Simulation summary

1. Ta2SiP (space group P4mm): PBEsol electrical resistivity at 300 K 25.6 μΩ cm
2. SrMgPd2Ga (space group I-4m2): r2SCAN electrical resistivity at 300 K 12.6 μΩ cm
3. MgNi2Al (space group Fm-3m): PBEsol electrical resistivity at 300 K 4.7 μΩ cm
4. Hf₂Ru₆B (space group Fm3̄m, no. 225): r2SCAN electrical resistivity at 300 K 42.1 μΩ cm
5. ZnTi₅ (space group P6̄m2, no. 187), at the lattice parameters of MgTi₅: r2SCAN electrical resistivity at 300 K 63.9 μΩ cm
6. Pt₂PdGe (space group Fmmm, no. 69), at the lattice parameters of Pt₂NiGe: PBEsol (remark: doubtful) electrical resistivity at 300 K 37.3 μΩ cm
7. Ba2PtSi (space group R3m): PBEsol electrical resistivity at 300 K 77.6 μΩ cm
8. TiSn₂ (space group Fddd, no. 70): r2SCAN electrical resistivity at 300 K 18.6 μΩ cm